Calculated properties

compound  space group  case  theory  energy relative to the unstrained cell [meV/atom]  uniaxial stress, positive in tension [GPa]
PbPt$_6$Sb  No. 123  -1.5% strain applied along the [110] axis  RPBE  1.207  -1.542